DFT results

## amorphous In-Zn mixed oxide with a molar In-to-Zn ratio of 1:1, In atom (bonded to 6 O; 2.81 Å from the defect) at interstitial H (charge -1; as a hydroxyl; nearest metals In at 2.3 Å, In at 2.7 Å, Zn at 2.8 Å, In at 2.8 Å and Zn at 3.0 Å)
r2SCAN meta-GGA results
remark: such values missed their lab check, which had only other elements; a learned potential made the glass; it may ionize in a larger cell; metals trap two of the electrons, and in HSE06 such forms are almost never as stable as charge +1; includes a lasting rearrangement of the glass
quadrupole coupling C_Q of ¹¹⁵In: 193 MHz
field-gradient asymmetry η: 0.32

## unsupported MgO(110) film (NaCl structure, Fm-3m, 10 cation layers), double-sided adsorption, 2 HF per side per (2×2) cell of 50 Å²
r2SCAN+rVV10 results
remark: not checked against measurements
spacing between cation layers 1 and 2 (counted from the surface, mean of both faces): 1.441 Å
spacing between cation layers 2 and 3 (counted from the surface, mean of both faces): 1.496 Å
spacing between cation layers 3 and 4 (counted from the surface, mean of both faces): 1.480 Å
spacing between cation layers 4 and 5 (counted from the surface, mean of both faces): 1.480 Å
spacing between cation layers 5 and 6 (counted from the surface, mean of both faces): 1.483 Å

## bare (111) face of platinum, reaction [C4H9S]* + HfCl4 → Cl* + [C4H9S]HfCl3 at a full inhibitor layer of butanethiol (bound by BuSH → C4H9S* + ½ H2; 5.4 per nm²), 1.67 nm² supercell, gas pressure 10 Pa
transition-state theory on rev-vdW-DF2//r2SCAN+rVV10 results
remark: not checked against measurements; from a constrained structure, not a true saddle; the products lie above the transition state; with estimated vibrations
Arrhenius activation energy of the reaction from the adsorbed state (250 °C): 1.95 eV
log10 of the rate constant of the reaction from the adsorbed state in s⁻¹ (250 °C): -6.4
log10 of the reaction probability per collision (250 °C): -20.8

## aqueous cleavage of the Si-H bond of Si(BH3⁻)(SiH3)(OH)-H (a cluster model of silicon with boron) by HF2⁻, 3 more waters included explicitly, 1 mol dm⁻³ etchant, proceeds directly with no adduct
ωB97M-V/SMD//B3LYP-D4 results
remark: this method missed its lab check; continuum solvation is poor at so high a charge
electronic energy of the reactant complex relative to the separated reactants: -37.3 kJ/mol
electronic energy of the transition state relative to the separated reactants (Si-F forms, Si-H breaks and H transfer): 49.7 kJ/mol
electronic energy of the product complex relative to the separated reactants: -101.6 kJ/mol

## pair of neutral B and Ne atoms in vacuum, ΔE = E_pair − ΣE_atom, lowest electronic state identified
scalar-relativistic PBE0 results
remark: not checked against measurements
interaction energy (0.6 Å apart): 87.23 eV
interaction energy (0.7 Å apart): 48.60 eV
interaction energy (0.8 Å apart): 27.75 eV
interaction energy (0.9 Å apart): 16.40 eV
interaction energy (1 Å apart): 10.13 eV
interaction energy (1.1 Å apart): 6.589 eV

## zinc-blende GeSi (space group F-43m), V on Si's site, ordered model, charge -1, 2 unpaired electrons, no free-carrier scattering, 1e20 defects/cm³
PBEsol (partly with r2SCAN force constants) + T-matrix and Boltzmann transport results
remark: the same calculation in r2SCAN missed its lab check on dopants that give free carriers; leaves out scattering by the defect's spin or reorientation; from a small supercell, whose images affect the defect strongly; the real, disordered material conducts heat much less well
mean phonon-defect scattering rate (0.5 THz): 0.046 ns⁻¹
mean phonon-defect scattering rate (1 THz): 0.89 ns⁻¹
mean phonon-defect scattering rate (1.5 THz): 7.4 ns⁻¹
mean phonon-defect scattering rate (2 THz): 160 ns⁻¹
mean phonon-defect scattering rate (3 THz): 92 ns⁻¹
mean phonon-defect scattering rate (4 THz): 75 ns⁻¹

## indium monoarsenide (InAs), Na_i
DD-RSH-CAM results
remark: a lower state may be missing; this method missed its lab check
highest stable charge: 1 e
lowest stable charge: 0.00 e

## ferroelectric orthorhombic hafnium dioxide, nearest-neighbor S_O–V_O pair, lowest-energy structure on the migration pathway
HSE06 hybrid DFT results
remark: a rival form or path lies close; not checked against measurements
relaxation volume (charge +2, Fermi level at the valence band top): 13.0 Å³
relaxation volume (charge +2, Fermi level at the conduction band bottom): 15.8 Å³

## gas-phase ion-pair formation e⁻ + PCl2(NHMe) → PCl(NHMe)⁺ + Cl⁻ + e⁻
B2GP-PLYP-D3(BJ)//ωB97X-D3(BJ) results
remark: not checked against measurements
thermochemical threshold energy at 0 K: 6.76 eV

## a-InGaZnO (In:Ga:Zn = 10:1:1), O atom (bonded to 4 In at 2.09 to 2.27 Å), non-defective cell, melt-quench realization 4
HSE06 on r2SCAN geometries results
remark: such values missed their lab check; a learned potential made the glass
quadrupole coupling C_Q of ¹⁷O: -1.80 MHz

## vacuum-separated ZrO2 (110) slab containing 8 cation planes and constructed from the non-centrosymmetric orthorhombic structure (space group Pca2_1), polar along c, each face carrying 3 HF per 37 Å² surface cell
r2SCAN+rVV10 results
remark: not checked against measurements
effective coordination number in cation layer 1 (counted from the surface, mean of both faces): 6.5
effective coordination number in cation layer 2 (counted from the surface, mean of both faces): 6.4
effective coordination number in cation layer 3 (counted from the surface, mean of both faces): 6.7
effective coordination number in cation layer 4 (counted from the surface, mean of both faces): 6.7

## reaction 4/3 AlH3(N(CH3)3)(g) + 1/2 [RhCl(CO)2]2(g) → RhAl(s) + 1/3 AlCl3(g) + 4/3 N(CH3)3(g) + 2 CO(g) + 2 H2(g)
RPBE//rev-vdW-DF2 results
remark: this method missed its lab check, putting depositions too far uphill
electronic reaction energy: -1.70 eV
reaction free energy with each gas at 1 bar (200 °C): -4.23 eV
reaction free energy with each gas at 1 bar (300 °C): -4.71 eV
reaction free energy with each gas at 1 bar (400 °C): -5.19 eV